First-principles data

1. S substituting for one Si atom at a depth of 2.7 Å in Si-terminated IrSi(011), lattice constants ordered b < a < c: r²SCAN+rVV10 on rescaled rev-vdW-DF2 geometries (remark: the same calculation in rev-vdW-DF2 missed its lab check on pure metals) substitution energy of S for Si (S referenced to gas-phase H$_2$S minus H$_2$, Si to solid Si) 2.21 eV
2. Ni substituting for one Si atom at a depth of 4.4 Å in Si-terminated tetragonal MoSi$_2$(112): RPBE on rescaled rev-vdW-DF2 geometries (remark: the same calculation in rev-vdW-DF2 missed its lab check on pure metals) substitution energy E$_{sub}$ (Ni from FM bulk Ni, Si to bulk Si) 1.71 eV